Computed values

- Ag2Sn [I4/mmm]: DFT-r2SCAN interband ε2 (3 eV) 13, interband ε2 (5 eV) 3.3
- Zr3Nb2Ir3 [P6_3/mcm]: DFT-r2SCAN field gradient Vzz (Zr) -3.28 ×10²¹ V/m², field gradient's asymmetry (Zr) 0.69, quadrupole coupling size (Zr) 14.0 MHz, highest NQR line (Zr) 3.89 MHz, field gradient Vzz (Nb) 6.43 ×10²¹ V/m², field gradient's asymmetry (Nb) 0.00
- K2CaCdAs2 [P-4m2]: r2SCAN+rVV10 quadrupole coupling size (Ca) 0.513 MHz, highest NQR line (Ca) 0.110 MHz, field gradient Vzz (Cd) 3.94 ×10²¹ V/m², field gradient's asymmetry (Cd) 0.00, field gradient Vzz (As) -17.4 ×10²¹ V/m², field gradient's asymmetry (As) 0.74
- SrAg2Zn9 [R-3m]: DFT-r2SCAN nearest neighbours (Zn–Zn) 2.49 Å, nearest neighbours (Ag–Zn) 2.93 Å, nearest neighbours (Sr–Zn) 3.02 Å
- Sr2ZnP2 [Ibam]: r2SCAN+rVV10 electron density of states mass 0.75 m_e, effective density of conduction states at 300 K 1.6e+19 per cm³, distance to the next conduction band 0.20 eV, hole mass 0.72 m_e, hole density of states mass 1.1 m_e, effective density of valence states at 300 K 2.7e+19 per cm³
- Mg3Ag [P63/mmc]: DFT-r2SCAN formation energy -0.11 eV per atom
- Zr2NiGa2 [C2/m]: DFT-r2SCAN electrons per atom (filled shells, Zr 4d) 3.0, band centre from the Fermi level (filled shells, Zr 4d) -1.79 eV, electrons per atom (filled shells, Ni 3d) 8.8, band centre from the Fermi level (filled shells, Ni 3d) -2.07 eV, electrons per atom (filled shells, Ga 4s) 1.1, band centre from the Fermi level (filled shells, Ga 4s) -6.74 eV
- BaAl2S4 [I422]: r2SCAN + spin-orbit coupling valence spin splitting 13 meV, valence spin splitting coefficient α 0.18 eV Å, conduction spin splitting 0.00 meV
- V2PdPt3 [Pmm2]: DFT-r2SCAN bulk modulus 223 GPa
- Na2NpPuS4 [P2/m]: DFT-r2SCAN volume 24.0 Å³ per atom
- C22H32N6O6 [P-1]: r2SCAN+rVV10 distance to the next valence band 0.21 eV
- CsAgMoCl6 [P312]: r2SCAN+U+rVV10 shifted to the HSE06 gap calculated onset above band gap 0.13 eV, onset of direct absorption at 10 per μm 1.55 eV, direct absorption at 589 nm 0.36 per μm, efficiency of an ideal solar cell 0.5 μm thick by direct absorption 21.4 %
- MnFe4Ga [P-1]: DFT-r2SCAN states at the Fermi level per eV per atom of its element (Mn 3d) 0.58, states at the Fermi level per eV per atom of its element (Fe 3d) 0.54, states at the Fermi level per eV per atom of its element (Ga 4s) 0.050, states at the Fermi level per eV per atom of its element (Ga 4p) 0.24
- YAgGa [Imm2]: DFT-r2SCAN interband ε2 (3 eV) 9.8, interband ε2 (5 eV) 7.6
- HoPt4In [F-43m]: DFT-r2SCAN electrons per atom (filled shells, Ho 5d) 2.1, band centre from the Fermi level (filled shells, Ho 5d) -3.52 eV, electrons per atom (filled shells, Pt 5d) 8.9, band centre from the Fermi level (filled shells, Pt 5d) -3.55 eV, electrons per atom (filled shells, In 5s) 1.3, band centre from the Fermi level (filled shells, In 5s) -5.64 eV
- Li2C2O2N8·4H2O [P-1]: r2SCAN+rVV10 shifted to the HSE06 gap refractive index at 589 nm (at 52° from a) 1.47, refractive index at 589 nm (at 39° from b) 1.86, refractive index at 589 nm (at 26° from c) 1.89